BaBePO₄F in Cc
functional: DFT-r2SCAN
remark: signs depend on the cell's orientation
d31: 0.7 pC/N
d32: -2.0 pC/N
d33: 1.8 pC/N
d35: 2.0 pC/N

CrO₅P in Pnma
functional: r2SCAN+U
vibrational free energy at 50 K: 94 meV atom⁻¹
vibrational free energy at 100 K: 93 meV atom⁻¹
vibrational free energy at 200 K: 85 meV atom⁻¹
vibrational free energy at 298 K: 72 meV atom⁻¹
vibrational free energy at 600 K: 1 meV atom⁻¹
vibrational free energy at 1000 K: -145 meV atom⁻¹

wurtzite aluminium nitride in P6₃mc, hole transport
functional: HSE06+SOC
absolute Seebeck coefficient S(T = 300 K) at doping level N = 1e+18 cm⁻³: 545 μV K⁻¹
absolute Seebeck coefficient S(T = 300 K) at doping level N = 1e+19 cm⁻³: 348 μV K⁻¹
absolute Seebeck coefficient S(T = 300 K) at doping level N = 1e+20 cm⁻³: 164 μV K⁻¹
absolute Seebeck coefficient S(T = 300 K) at doping level N = 1e+21 cm⁻³: 52 μV K⁻¹

barium zinc oxide in Pnma, evaluated at temperature T = 300 K
functional: DFT-r2SCAN
a-axis phonon thermal conductivity κ_ph: 3.3 W/(m·K)
b-axis lattice thermal conductivity: 5.2 W/(m·K)
c-axis phonon thermal conductivity k_ph: 3.2 W/(m·K)

Sr₂Sn(Se₄)(OH)₆·6H₂O in P1̄, hole transport
functional: HSE06+SOC
absolute Seebeck coefficient S(T = 600 K) at doping level N = 1e+18 cm⁻³: 708 μV K⁻¹
absolute Seebeck coefficient S(T = 600 K) at doping level N = 1e+19 cm⁻³: 510 μV K⁻¹
absolute Seebeck coefficient S(T = 600 K) at doping level N = 1e+20 cm⁻³: 312 μV K⁻¹
absolute Seebeck coefficient S(T = 600 K) at doping level N = 1e+21 cm⁻³: 116 μV K⁻¹

Nd₃Si₂O₈Cl in C2/c
functional: DFT-r2SCAN
optical permittivity ε_opt: 3.53
ionic permittivity: 8.78
index of refraction (n): 1.88
optical birefringence: 0.038
below-gap reflectance: 0.093
electronic part of the polarisability (α_el): 21.5 Å³ per formula unit

Yb₂LiCl₅ in C2/c
functional: DFT-HSE06
optical permittivity ε_opt: 3.26
index of refraction (n): 1.80
optical birefringence: 0.014
below-gap reflectance: 0.082
electronic part of the polarisability (α_el): 17.9 Å³ per formula unit

La3Cu3Bi4 in I-43d
functional: r2SCAN+rVV10
vibrational free energy at 50 K: 18 meV atom⁻¹
vibrational free energy at 100 K: 12 meV atom⁻¹
vibrational free energy at 200 K: -16 meV atom⁻¹
vibrational free energy at 298 K: -56 meV atom⁻¹
vibrational free energy at 600 K: -223 meV atom⁻¹
vibrational free energy at 1000 K: -504 meV atom⁻¹

HfGeS₃ in Pnma, evaluated at temperature T = 600 K
functional: r2SCAN+rVV10
cubic anharmonicity of the forces at classical thermal amplitudes as a percentage of the harmonic term: 24
four-phonon scattering as a percentage of all scattering of heat-carrying phonons: 16
coherence contribution to lattice thermal conductivity in percent: 11

RbSbBrF₃ in P1̄
functional: DFT-r2SCAN
Rb root mean square displacement (1D RMSD) at 298 K: 0.167 Å
Sb root mean square displacement (1D RMSD) at 298 K: 0.142 Å
Br root mean square displacement (1D RMSD) at 298 K: 0.189 Å
F root mean square displacement (1D RMSD) at 298 K: 0.175 Å

W₂CuDyO₈ in P1̄, hole transport
functional: DFT-HSE06
absolute Seebeck coefficient S(T = 300 K) at doping level N = 1e+18 cm⁻³: 640 μV K⁻¹
absolute Seebeck coefficient S(T = 300 K) at doping level N = 1e+19 cm⁻³: 442 μV K⁻¹
absolute Seebeck coefficient S(T = 300 K) at doping level N = 1e+20 cm⁻³: 251 μV K⁻¹
absolute Seebeck coefficient S(T = 300 K) at doping level N = 1e+21 cm⁻³: 98 μV K⁻¹

MnCu₂GeS₄ in I4̄2m
functional: DFT-r2SCAN
average on-site force constant of Cu: 65 N/m
average on-site force constant of Mn: 104 N/m
average on-site force constant of Ge: 230 N/m
average on-site force constant of S: 153 N/m

CaTiB₂O₆ in R3̄, electrons in the conduction band
functional: r2SCAN+SOC
remark: The electrons are so heavy that they may hop rather than move in bands, which the calculation assumes
absolute Seebeck coefficient S(T = 300 K) at doping level N = 1e+18 cm⁻³: -812 μV K⁻¹
absolute Seebeck coefficient S(T = 300 K) at doping level N = 1e+19 cm⁻³: -614 μV K⁻¹
absolute Seebeck coefficient S(T = 300 K) at doping level N = 1e+20 cm⁻³: -416 μV K⁻¹
absolute Seebeck coefficient S(T = 300 K) at doping level N = 1e+21 cm⁻³: -224 μV K⁻¹

PdSiSeS₂ in C2/m, evaluated at temperature T = 600 K
functional: r2SCAN+rVV10
heat-carrier mean free path (median): 23 nm
v_median of heat-carrying phonons: 2.5 km/s
κ-weighted median phonon relaxation time: 8.3 ps

C49 TiSi2 in Cmcm, at 300 K
functional: DFT-r2SCAN
median velocity of phonons carrying heat along the worst-conducting direction: 3.3 km/s
median heat-carrier lifetime in the least thermally conductive direction: 9.5 ps

La₂SrTe₄ in I4̄2d
functional: r2SCAN+rVV10
298 K rms displacement ⟨u_c²⟩^(1/2) of strontium atoms: 0.119 Å
rms displacement of Sr perpendicular to c at 298 K: 0.103 Å
298 K rms displacement ⟨u_c²⟩^(1/2) of lanthanum atoms: 0.094 Å
rms displacement of La perpendicular to c at 298 K: 0.101 Å
298 K rms displacement ⟨u_c²⟩^(1/2) of tellurium atoms: 0.099 Å
rms displacement of Te perpendicular to c at 298 K: 0.098 Å